HSE06 run on orthorhombic Sc2Se2Te (space group #71), +1% (001) biaxial strain, out-of-plane dimension fixed finished: calculated band gap = 1.57 eV
HSE06 run on Mn4NO (space group I41md) (remark: not the ground state) finished: calculated band gap = 0.00 eV
HSE06 run on tetragonal PbSnS3 (space group #127) finished: calculated band gap = 0.56 eV; vs measured: PbSnS3 (orthorhombic, Pnma): band gap 1.05 eV
SCAN run on monoclinic K2AuCuTe2 (space group #12) finished: calculated band gap = 1.46 eV
HSE06 run on tetragonal ordered Sc0.2Al0.4Ga0.4N (space group #119), Imm2 ordered phase, 0% dissimilar pairs finished: calculated band gap = 3.69 eV
rev-vdW-DF2 run on monoclinic ordered HgSnTe0.5S0.5Se (space group #8) finished: calculated band gap = 0.00 eV
TM run on ZrW3CrN5 (space group R3m) finished: calculated band gap = 0.00 eV
LDA run on TaNbW2 (space group Pmmm), +3% biaxial strain in the (001) plane, other dimensions held finished: calculated band gap = 0.00 eV
HSE06 run on rhombohedral PbZn6Te7 (space group #160), in the CdZn6Te7 lattice finished: calculated band gap = 1.27 eV
PBEsol run on trigonal CsGeBiI6 (space group #149) finished: calculated band gap = 2.38 eV
HSE12 run on LaVO3 (space group Imma) (remark: doubtful) finished: calculated band gap = 3.10 eV; vs measured: LaVO3 (perovskite, Pnma): optical gap 1.0 eV (approximate value)
PBEsol run on ScNiGa (space group P-62m) finished: calculated band gap = 0.00 eV
HSE06+D3 run on C20Br14N4 (space group P-1), at 3 GPa finished: calculated band gap = 1.89 eV
HSE06 run on trigonal Ga3As2Sb (space group #164) finished: calculated band gap = 0.00 eV
HSE03 run on tetragonal CuAlOSe (space group #129), at 2 GPa finished: calculated band gap = 0.00 eV
vdW-DF-C09 run on monoclinic PdGeS2Te (space group #12) finished: calculated band gap = 0.83 eV